First-principles data

Task: estimate the HSE06 result for Ba on Cs's site in CsNaTiO3 [Cmcm] (remark: further charges may be stable).
Answer: (+1/0) CTL above the VBM 4.50 eV and (+1/0) CTL below the CBM 0.66 eV

Q: What does HSE06 give for a (11-20) slab of barium calcium iridium oxide (Ba7CaIr2O12) [R32] (terminated by 2 Ba, with 2 O beneath, from the bulk band edges) (remark: The ionisation energy lies outside the usual range, so it may be wrong)?
A: The EA is 1.47 eV.

Q: What does DD-RSH-CAM give for N on Si's site in YSi3N5 [P212121] (site 4a at 0.03 0.66 0.84) (remark: further charges may be stable)?
A: The (+1/0) CTL above the VBM is 2.54 eV, the (+1/0) CTL below the CBM is 3.36 eV, the (0/-1) CTL above the VBM is 3.57 eV and the (0/-1) CTL below the CBM is 2.33 eV.

Task: estimate the HSE06 result for the (001) surface of Gd2Zn(SO4)2(TeO3)2 [P-1] (ending in Gd over O, from the bulk band edges).
Answer: EA 2.67 eV

Q: What does r2SCAN give for a NZP-type BaZr4(PO4)6(01-12) slab (P-terminated, with O beneath, from the bulk band edges)?
A: The VBM depth below vacuum is 7.34 eV.

Q: What does r²SCAN+rVV10 with HSE06 band edges give for nitrogen replacing tellurium in ZrGeTe4 [Cmc21] (site 4a at 0 0.22 0.42, in the growth that favours it most)?
A: The formation energy in the 0 charge state with the Fermi level at the valence band maximum is 2.09 eV, the formation energy in the -1 charge state with the Fermi level at the valence band maximum is 2.11 eV and the formation energy in the -3 charge state with the Fermi level at the valence band maximum is 4.29 eV.

Q: What does r²SCAN with HSE06 band edges give for silicon replacing gallium in barium gallium oxide (Ba2Ga6O11) [Pnnm] (site 8h at 0.11 0.29 0.21, in the growth that favours it most)?
A: The formation energy in the +1 charge state with the Fermi level at the valence band maximum is -3.04 eV and the formation energy in the 0 charge state with the Fermi level at the valence band maximum is 1.47 eV.

Task: estimate the r2SCAN result for a (10-11) slab of strontium copper arsenide (SrCu4As2) [R-3m] (Cu-terminated, with As beneath).
Answer: direction-averaged surface stress (tensile positive) 0.4 N/m

Q: What does r²SCAN+rVV10 with HSE06 band edges give for nitrogen replacing sulfur in magnesium thioaluminate [R-3m] (site 6c at 0 0 0.12, in the growth that favours it most) (remark: further charges may be stable)?
A: The defect formation energy with EF halfway between the VBM and CBM is 1.22 eV.

Task: estimate the r²SCAN+rVV10 with HSE06 band edges result for nitrogen replacing oxygen in V2O3(SeO3)2 [P21/c] (site 4e at 0.06 0.54 0.84, in the growth that favours it most) (remark: further charges may be stable).
Answer: defect formation energy with EF halfway between the VBM and CBM 3.86 eV

Task: estimate the r2SCAN result for Pd and Sn on each other's sites in CaPdSn [Pnma] (charge: 0).
Answer: formation energy of a close antisite pair 1.43 eV

Task: estimate the r²SCAN with HSE06 band edges result for silicon replacing zirconium in monoclinic zirconium(IV) oxide (in the growth that favours it most) (remark: further charges may be stable).
Answer: defect formation energy with EF halfway between the VBM and CBM 2.83 eV